Computed values

Calculations on cleavage of hydrogen from surface-bound SiHI2, with SiI2 and H both staying adsorbed, on tetragonal WSi2(112) terminated by silicon with rev-vdW-DF2 (remark: not checked against measurements; a pose with a barely broken bond is lower) yield a reaction energy E_rxn, non-interacting separate adsorbates of -0.42 eV.
Calculations on the reaction aniline → NHPh* + H* (by N-H scission) on clean rhodium (111) surface (0.99 nm² cell) with optB88-vdW//r²SCAN+rVV10 (remark: not checked against measurements; its electronic state is in doubt; r2SCAN+rVV10's magnetism here may be an artefact) yield a reaction energy to the adsorbed products relative to the separated reactants (annealed surface) of -2.24 eV.
With r²SCAN+rVV10, we obtain for the reaction Mo(CO)6 → Mo(CO)5* + CO at a full inhibitor layer of butanoic acid (bound by nPrCOOH + OH* → C4H7O2* + H2O; 4.5 per nm²), less one molecule per cell, on a-Al2O3 with a surface OH coverage of 7.2 per nm² (1.11 nm² cell) (remark: not checked against measurements; one patch of a glass that a learned potential made; the reference layer relaxed to a lower form; the slab has a lower form) a reaction energy from the separated reactants to the adsorbed products of 0.79 eV and an overall reaction energy, separated reactants to separated products of 0.91 eV.
Calculations on the elementary step HN(CH3)2* + * → N(CH3)2* + H* on Mo(321) with RPBE//rev-vdW-DF2 (remark: not checked against measurements) yield a reaction energy E_rxn, non-interacting separate adsorbates of -1.09 eV.
Calculations on the reaction SiH4* + Cl* → SiH3* + HCl* on Mo/Si-terminated tetragonal MoSi2(110) with RPBE//rev-vdW-DF2 (remark: not checked against measurements) yield a reaction energy E_rxn, non-interacting separate adsorbates of 1.12 eV.
Calculations on CH3N* → CH3* + N* on the Si-terminated NiSi2(111) surface with optB88-vdW//rev-vdW-DF2 (remark: not checked against measurements) yield a reaction energy E_rxn, non-interacting separate adsorbates of -0.25 eV.
With optB88-vdW//rev-vdW-DF2, we obtain for AlClI3* dissociation to AlClI2* + I* on the (110) face of the γ phase of TiAl, Al-terminated (remark: this method puts whole depositions too far uphill; a bond is so stretched that an adsorbate may be little more than its pieces) a reaction energy E_rxn, non-interacting separate adsorbates of -0.68 eV.
Calculations on the reaction SiH2(NEt2)2 → SiH2(NEt2)* + NEt2* (SiH2(NEt2)2 = bis(diethylamino)silane) on clean tungsten (110) surface (1.13 nm² cell) with rev-vdW-DF2//r²SCAN+rVV10 (remark: not checked against measurements) yield a reaction energy from the separated reactants to the adsorbed products of -3.25 eV.
Calculations on the elementary step OOH* + * → OH* + O* on Ir(111) with rev-vdW-DF2 (remark: not checked against measurements) yield a reaction energy E_rxn, non-interacting separate adsorbates of -2.59 eV.
Calculations on the loss of one Cl atom from adsorbed AlH(CH3)Cl to the Al/Ir-terminated IrAl(110) surface, leaving AlH(CH3)* and Cl* with RPBE//rev-vdW-DF2 (remark: this method puts whole depositions too far uphill; a bond is so stretched that an adsorbate may be little more than its pieces) yield a reaction energy E_rxn, non-interacting separate adsorbates of 0.29 eV.
Calculations on the reaction Si2Cl6(g) → SiCl3* + SiCl3* (dissociative adsorption; the two halves go to the two atoms of one dimer) at whichever two nearby dimer atoms give the lowest path (bare Si and bare Si) on clean Si(001)-2x1 (2.36 nm² cell) with RPBE//r²SCAN+rVV10 (remark: not checked against measurements) yield an energy of reaction, from isolated reactants to product of -1.37 eV.
With optB88-vdW//r²SCAN+rVV10, we obtain for the reaction Hf(NEtMe)4 → HfC12H32N4(H)* (in which the surface's O-H bond parts, with what it took from the surface in brackets; Hf(NEtMe)4 = tetrakis(ethylmethylamido)hafnium) at a full inhibitor layer of (dimethylamino)trimethylsilane (bound by SiMe3(NMe2) + H* → SiC3H9* + C2H7N; 2.5 per nm²), less one molecule per cell, on a-HfO2 with a surface OH coverage of 6.7 per nm² (1.19 nm² cell) (remark: not checked against measurements; a product has no bond to the surface, and might desorb; one patch of a glass that a learned potential made) a reaction energy from the separated reactants to the adsorbed products of -1.42 eV.